DFT results

Cu₄SO (space group P4̄3m) | GGA-PBE | D_calc 5.112 g/cm^3 | mean nearest-neighbor separation 1.910 angstrom | cell parameter a 4.613 angstrom | mean Cu–neighbor distance (2 nearest neighbors) 1.998 angstrom